| Crystal | Space group | Theory | Average volume per atom [A^3/atom] |
|---|---|---|---|
| Au-Cu-Sn compound Au2CuSn | #123 | PET-OMat-S (machine-learned potential) | 18.0 |